compound & space group & system & theory & remark & result \\
\hline
Cd₂GeP₄Sn & No. 82 & (100) biaxial strain, ε_∥ = +3.6%, ε_⊥ = 0 & DD-RSH-CAM+SOC & - & computed minimum direct band gap 0.868 eV \\
Sb₃Sr & No. 12 & - & PBEsol & without LO-TO splitting & highest optical phonon frequency at Γ 166 cm^-1 \\
tetragonal O₃PbTi & - & - & GW (G0W0 from HSE06) & - & computed VBM–CBM gap 4.13 eV \\
Sc4ZrO4 & I4/m & - & LDA & - & computed VBM–CBM gap 0.00 eV \\
TiVCo2Bi2 & P-4m2 & on the lattice of TiVCo2Sb2 & r2SCAN & - & mean NN distance 2.525 angstrom; mean distance between the bismuth site and the 4 closest atoms 2.526 angstrom \\
InAl7N5P3 & Pm & - & HSE06 & - & CBM effective mass 0.31 m0 \\
CSe2 & R-3c & - & PET-OMAD-S+D3(BJ) (machine-learned potential) & without LO-TO splitting & highest optical phonon frequency at Γ 1320 cm^-1 \\
SSeZr & No. 164 & - & PET-MAD-S 1.6 (machine-learned potential) & doubtful: it includes the strain energy of another functional's geometry & formation energy per atom -1.70 eV/atom \\
Mo₅TaZr₂ & No. 139 & - & PET-OMAD-S (machine-learned potential) & - & formation energy per atom -0.02 eV/atom \\
C₆HfMoSi₄ & No. 25 & - & SCAN & doubtful: it includes the strain energy of another functional's geometry & formation energy per atom -0.09 eV/atom \\
BaTaNbO6 & Cm & +1.5% uniaxial strain along [001] & r2SCAN & - & cell volume per atom 15.8 Å³ per atom \\
CHf₂N₃Zr₂ & No. 164 & - & r²SCAN+rVV10 & - & density of states within about 0.2 eV of the Fermi energy 0.249 states/eV per atom \\
PtSnZr & No. 189 & - & WC & doubtful: the average over energy may be far from the value at the Fermi level itself, and can even change the other way & density of states within about 0.2 eV of the Fermi energy 0.627 states/eV per atom \\
AlCuIrTi & No. 216 & - & PBEsol & - & room-temperature resistivity 71.6 μΩ cm \\
As₄Ca₂In₂Sr & No. 12 & - & HSE06 & - & computed minimum direct band gap 1.138 eV \\
Cd₄S₄SeZn & No. 160 & ε_biax = +3.6% in the (0001) plane & Stillinger-Weber (force field) & - & cell volume per atom 25.7 Å³ per atom \\
B19 TiPt & Pmma & - & HSE06 & - & formation energy per atom -1.05 eV/atom \\
ordered AlAs₀.₅Sb₀.₅ & No. 115 & - & LDA (VWN) & - & hole effective mass m_h* harmonically averaged over directions 0.177 m0 \\
WVS2Se2 & P-6m2 & - & rVV10 & - & formation energy per atom -0.76 eV/atom \\
SnB2ZrS3O3 & P1 & - & PBEsol & - & polycrystalline transverse sound velocity 2.118 km/s; Debye temperature from elastic constants 270.5 K \\
CTiZr & No. 156 & - & PBEsol & - & density of states within about 0.2 eV of the Fermi energy 0.685 states/eV per atom; average band velocity magnitude at E_F 2.672 10⁵ m/s; orientationally averaged unscreened plasma frequency 3.170 eV; intraband plasma frequency ω_p (E ∥ ab) 3.561 eV; c-axis unscreened plasma energy 2.188 eV; bulk resistivity × MFP, directional mean 16.61 10⁻¹⁶ Ω m² \\
Ba₂CuGe₆Ir & No. 38 & - & MACE-MPA-0 (machine-learned potential) & - & cell volume per atom 22.0 Å³ per atom \\
ordered Hf₀.₅Zr₁.₅Sb & No. 1 & - & r2SCAN & - & average nearest-neighbor distance around Hf (CN = 5) 2.954 angstrom \\
SrCu4Ag & F-43m & - & PBEsol & - & cell volume per atom 15.5 Å³ per atom \\